Simulation summary

formula	symmetry	case	theory	remark	result
m-HfO2(-111) chlorinated to 9.2 Cl per nm²	-	ligand transfer Cl* + HI → I* + HCl, which hands I to a top Hf atom (originally bonded to 4 O and 3 Cl), simulation cell with a 1.31 nm² cross-section parallel to the surface	HSE06-D3(BJ)//r2SCAN+rVV10	not checked against measurements; includes the strain of a crowded layer	adsorption energy before reaction (negative if bound) -0.37 eV; reaction energy (from the separated reactants to the separated products, in the surface's lowest form found) 0.07 eV
amorphous In-Ga-Zn-O (In:Ga:Zn = 1:2:1)	-	Zn atom (bonded to 4 O; 2.33 Å from the defect) at interstitial H (charge -1; as a hydroxyl; nearest metals Zn at 2.3 Å, Zn at 2.4 Å, Ga at 2.6 Å, Zn at 2.8 Å and Ga at 3.1 Å)	r2SCAN meta-GGA	such values missed their lab check; a learned potential made the glass; metals trap two of the electrons, and in HSE06 such forms are almost never as stable as charge +1	quadrupole coupling C_Q of ⁶⁷Zn 27.3 MHz; field-gradient asymmetry η 0.41
TiN	Fm-3m	adsorbed atomic N on the (100) surface, unreconstructed, with the step along [010], on the vicinal (501) surface with terraces 10.5 Å wide, one N per 8.4 Å of step, with N in the terrace's middle, bonded to 1 N of the terrace and 1 Ti of the terrace	DFT (PBEsol)	-	height above the unrelaxed terrace 1.14 Å; shortest N-N distance 1.35 Å
amorphous Ga-Zn oxide (Ga:Zn = 5:1)	-	O atom (bonded to 3 Ga; 2.72 Å from the defect) at an O vacancy holding one H (charge -1; as H on metal; the missing O was bonded to 3 Ga; nearest metals Ga at 1.5 Å, Ga at 1.5 Å, Ga at 1.8 Å, Ga at 3.3 Å and Ga at 3.5 Å)	r2SCAN meta-GGA	not checked against measurements; a learned potential made the glass; metals trap two of the electrons; without the cell's charged background, about 0.2 eV higher per unit of positive charge; with the core hole its sign may differ	initial-state O 1s binding-energy shift (relative to its element's mean in the defect-free film) -0.24 eV; initial-state O 1s binding-energy shift (relative to the same atom without the defect) -0.25 eV
outward H migration at ferromagnetic Ni(100)	-	H areal density 1.8 nm⁻², from the energetically preferred site 2.15–4.3 Å below the surface to that in the top 2.15 Å	RPBE on rescaled rev-vdW-DF2 geometries	the same calculation in rev-vdW-DF2 missed its lab check	overall barrier (without zero-point energy) 0.43 eV
amorphous In-Ga-Zn oxide (In:Ga:Zn = 2:1:3)	-	Zn atom (bonded to 4 O; 3.28 Å from the defect) at an O vacancy holding one H (charge +1; as H on metal; the missing O was bonded to 3 In and 1 Zn; nearest metals In at 2.0 Å, Zn at 2.3 Å, In at 2.4 Å, In at 2.5 Å and Zn at 2.8 Å)	LAK on r2SCAN geometries	such values missed their lab check; a learned potential made the glass; the sign means little, as η is near 1	quadrupole coupling C_Q of ⁶⁷Zn 24.3 MHz
bare Ir(111)	-	O atom (bonded to C and Ti) of intact adsorbed Ti(OMe)4, coverage 0.98 per nm²	r2SCAN on r2SCAN+rVV10 geometries	-	Bader charge of O (ground state) -1.13 e; Bader charge of O (with the core hole, counting its charge) -0.69 e; adsorbate's gain of Bader electrons with the core hole (which overstates the charge transfer) 0.65
solid Al(C9H16NO2)3 (C9H16NO2 has SMILES CCOCCN=C(C)C=C(C)[O-])	-	molecular crystal, space group P21/c, 4 formula units per primitive cell, hypothetical packing copied from the Ga analogue	PBE0-D4//rev-vdW-DF2	the same calculation in rev-vdW-DF2 missed its lab check on differences between like compounds	static sublimation energy (no vibrations) 140.9 kJ/mol; sublimation enthalpy at 298 K (estimated as the static energy minus 2RT) 136.0 kJ/mol; D4 dispersion part of the static sublimation energy 162.0 kJ/mol
dissociation of adsorbed HN(CH3)2 into N(CH3)2* and H* on Al-terminated NiAl(100)	-	-	harmonic transition-state theory on RPBE//rev-vdW-DF2	-	log10 of the forward rate constant in s⁻¹ (200 °C) 6.6; log10 of the forward rate constant in s⁻¹ (300 °C) 7.8; log10 of the forward rate constant in s⁻¹ (400 °C) 8.7; log10 of the backward rate constant in s⁻¹ (300 °C, per site at unit coverages) 2.7; log10 of the reaction probability per collision from the gas (300 °C) -3.7
beta-Ga2O3	C2/m	Ca on Ga's site next to In on Ga's site, charge +1, spin 1, on the Ga site with 6 O at a mean 2.00 Å and the Ga site with 6 O at a mean 2.00 Å, about C1 symmetry	r2SCAN on HSE06 geometries	-	net spin on all the Ca atoms -0.01 electrons; net spin on all the Ga atoms -0.04 electrons; net spin on all the In atoms 0.00 electrons; net spin on all the O atoms 2.04 electrons
atomic F adsorbed on Si-terminated MnP-type RhSi(011) (axes b < a < c) precovered with 10.1 F per nm²	-	1.58 nm² cell	RPBE//rev-vdW-DF2	the same calculation in rev-vdW-DF2 missed its lab check on clean surfaces; the surface itself rearranges; the layer has a lower arrangement that the search missed; may include a further rebuilding of the surface	adsorption energy (negative if bound) -4.60 eV
otherwise H-covered Si(001)-2×1	-	reaction AsCl3(g) → AsCl2* + Cl* (dissociative adsorption) at neighbouring atoms of two dimers in one row (bare Si and bare Si), 2.36 nm² cell	rev-vdW-DF2//r2SCAN+rVV10	not checked against measurements	adsorption energy before reaction (negative if bound) -1.03 eV; reaction energy (from the separated reactants to the product) -3.29 eV
metathesis reaction SiH2ClCH3 + SiH4 → SiH3Cl + SiH3CH3 in the gas phase	-	-	PBE0-D3(BJ)//ωB97X-D3(BJ)	not checked against measurements	activation enthalpy at 298 K (from separated reactants, singlet path) 249.1 kJ/mol
Pt(111), with a quarter layer of O in fcc hollows (2×2)	-	C atom (in C9H15Pt; bonded to H, 2 C and Pt; one of 3 alike) of the adsorbed product of the step Pt(MeCp)Me3 → C9H15Pt* + H* (Pt(MeCp)Me3 dissociates at a C-H bond of the ring's methyl), coverage 0.94 per nm²	RPBE ΔSCF on r2SCAN+rVV10 geometries	its lab check passed, but had no case like this; the program warned about the relaxation's electronic state; the product may have lower forms	core-level C 1s binding energy (from the Fermi level, calibrated to one measured line) 284.28 eV
carbon (C)	Fd-3m	vanadium at a substitutional site, charge +1, atom: C with 3 C at 1.54 Å and 1 V at 2.07 Å, 2.1 Å from the defect	HSE06 ΔSCF on r2SCAN geometries	such values missed their lab check; one k-point can split like atoms by about 0.3 eV	core-level C 1s binding-energy shift (relative to the perfect crystal) -0.60 eV
one adsorbed Zr atom on the bare (10-10) surface of GaN	-	-	r2SCAN+rVV10	this method missed its lab check on barriers; the adatom is metastable, as it's lower once it enters or rearranges the surface; assumes that the spin changes freely along the path	hopping diffusion barrier in the easiest direction 1.291 eV; hopping diffusion barrier in the second easiest direction 3.511 eV